Formula & Symmetry & Case & Theory & Result \\
\hline
orthorhombic ordered Cd$_{0.25}$Zn$_{0.75}$Se$_{0.75}$Te$_{0.25}$ & Pmm2, no. 25 & uniaxial strain ∥ [010]: +1.2% & PBEsol & strain energy E$_{s}$ 0.721 meV atom⁻¹; uniaxial stress (tension positive) 0.765 GPa \\
monoclinic KO$_{4}$TaTl$_{2}$ & Cm, no. 8 & under biaxial strain of -1% in the (001) plane & SevenNet-0 (machine-learned potential) & strain energy E$_{s}$ 0.634 meV atom⁻¹; average in-plane normal stress (+ tensile, − compressive) -0.465 GPa \\
chalcopyrite CuGaSe$_{2}$ & - & (110)-plane biaxial strain: +2.25%, cell clamped out of plane & r2SCAN & strain energy E$_{s}$ 10.76 meV atom⁻¹; average in-plane normal stress (+ tensile, − compressive) 3.340 GPa \\
monoclinic Mo$_{3}$SSe$_{4}$Te & Cm, no. 8 & under biaxial strain of -2.4% in the (100) plane & r2SCAN+D3(BJ) & strain energy E$_{s}$ 9.564 meV atom⁻¹; average in-plane normal stress (+ tensile, − compressive) -3.248 GPa \\